Simulation summary

Compound, Symmetry, Functional, Effective mass of electrons [m₀]
Li2Cu2ThSe4, #12, r2SCAN, 0.77
CsHgCl3, P32, r2SCAN+rVV10, 0.46
La3As2O7Br, #136, r2SCAN, 1.10
La2CdCoO6, #148, r2SCAN+U, 2.30
TlCaBr3, #63, r2SCAN+rVV10, 0.51
Cs2P2Se6, #71, r2SCAN+rVV10, 0.92
ZnPu2F8, C2/m, r2SCAN, 41.00
C12H10N10Zn, #2, r2SCAN+rVV10, 6.80
C38H28N2O8, #2, r2SCAN+rVV10, 5.80
Sr2NiCmO6, #225, r2SCAN+U, 0.80
LiPdIO6, #163, r2SCAN, 4.00
Cs3MnBr5, #140, r2SCAN+U+rVV10, 3.20